Compound & System & Functional & Remark & Average length of the stretching bonds [Å] \\
\hline
(101)-oriented alpha-cristobalite SiO2 with 4.9 Q3 Si-OH surface sites per nm² & band of the Mo-C stretch of CH2 bonded to C and Mo (one mode per cell) at the reacting site after the step O-MoCl4* + AlEt3 → O-MoEtCl3* + AlEt2Cl (earlier: MoCl5 binds at O-H and loses Cl as HCl), supercell cross-section 1.6 nm² & rev-vdW-DF2 & the product may have lower forms & 2.111 \\